shorted capacitor of polar (Pca21) Hf0.5Zr0.5O2 (001) on Ti-ended TiN(111) and under Ir(111), 8 cation planes thick, ordered alloy, rock-salt TiN and fcc Ir strained to fit the film, abrupt single-domain model, polarization counted from cubic fluorite by r2SCAN+rVV10 (remark: not checked against measurements) => lower principal strain of the bottom electrode to fit the film (positive if tensile) 1.2 %, higher principal strain of the bottom electrode to fit the film (positive if tensile) 1.4 %, lower principal strain of the top electrode to fit the film (positive if tensile) -3.6 %, higher principal strain of the top electrode to fit the film (positive if tensile) 6.9 %
(001)-oriented tetragonal P4mm BaTiO3 sandwiched between SrO-terminated SrRuO3(001) (bottom) and Pt(001) (top), with the electrodes shorted, 17 cation planes thick, ending in TiO2, cubic perovskite SrRuO3 and fcc Pt strained to fit the film, abrupt single-domain model by r2SCAN+rVV10 (remark: not checked against measurements) => lower principal strain of the bottom electrode to fit the film (positive if tensile) 1.2 %, higher principal strain of the bottom electrode to fit the film (positive if tensile) 1.2 %, lower principal strain of the top electrode to fit the film (positive if tensile) 0.8 %, higher principal strain of the top electrode to fit the film (positive if tensile) 0.8 %